DFT results

(100)-oriented tetragonal YCo2Ge2 surface [P4/nmm, #129], 4.0 Å slab by HSEsol (remark: doubtful: it includes the strain energy of another functional's geometry) -> surface energy 1.79 J/m²
(001)-oriented monoclinic Ti3V2N4 surface [C2/m, #12], 18.6 Å slab by r2SCAN+D3(BJ)-ATM -> surface energy 3.00 J/m²
(001)-oriented monoclinic CoNi surface [C2/m, #12], 11.3 Å slab by r²SCAN (remark: doubtful: it includes the strain energy of another functional's geometry) -> surface energy 2.41 J/m²
(10-10)-oriented hexagonal Ta2VFe3 surface [P63/mmc, #194], 8.4 Å slab by GGA-PBEsol -> surface energy 3.36 J/m²
(100)-oriented tetragonal SrZn2GeSi surface [I4mm, #107], 6.5 Å slab by r²SCAN -> surface energy 0.94 J/m²
(100)-oriented orthorhombic Ag2GeSSe2 surface [Cmc21, #36], 18.2 Å slab by HSE -> surface energy 0.08 J/m²
(010)-oriented monoclinic ordered PbS0.25Se0.75 surface [C2/m, #12], 6.4 Å slab by PET-MAD-S 1.6 (machine-learned potential) -> surface energy 0.52 J/m²
(10-10)-oriented rhombohedral Ba2Pt2Al surface [R-3m, #166], 6.3 Å slab by r²SCAN (remark: doubtful: it includes the strain energy of another functional's geometry) -> surface energy 0.76 J/m²
MgInAl [P4/nmm], (100) surface, 9.3 Å film by HSE (remark: doubtful: it includes the strain energy of another functional's geometry) -> surface energy 0.59 J/m²
Zr3CoAl3Sn2 [P-62m], (10-10) surface, 18.1 Å film by GGA-PBEsol -> surface energy 1.22 J/m²
(100)-oriented tetragonal PuOs2Si2 surface [I4/mmm, #139], 4.1 Å slab by LDA -> surface energy 2.53 J/m²
(111)-oriented cubic Ti6CSb2 surface [Fm-3m, #225], 9.6 Å slab by PET-MAD-S 1.6 (machine-learned potential) -> surface energy 1.35 J/m²